Calculated properties

Compound & Space group & Case & Theory & Remark & Result \\
\hline
FeTaO₄ & Cmcm & - & PET-OMat-S (machine-learned potential) & - & mean atomic volume 13.5 A^3/atom \\
HfWN & P31m & - & WC & - & density of states within about 0.4 eV of the Fermi energy 0.309 states/eV per atom \\
ZrV₂CN₂ & P3m1 & (112̄0) facet, 9.1 Å film & GGA-PBEsol & - & work function φ 3.46 eV \\
BaAg₂SnS₄ & I222 & (010) facet, 7.1 Å film & r2SCAN+rVV10 & doubtful: it includes the strain energy of another functional's geometry & surface energy per unit area 0.41 J m-2 \\
BaSnF4 & P4/nmm & sheet, 1 layer & PBE+D3(BJ) & - & ionization potential 5.56 eV \\
Hf₄ZnSi & I422 & (100) facet, 13.2 Å film & GGA-PBE & - & work function φ 3.09 eV \\
BC8 Si & - & (001) facet, 10.0 Å film, hydrogen-capped & optB86b-vdW & - & EA 4.03 eV \\
YScTaNbO₈ & P2 & - & GGA-PBEsol & - & transverse acoustic velocity vT in polycrystalline form 2.474 km s⁻¹; θD from the mean sound velocity 361.8 K \\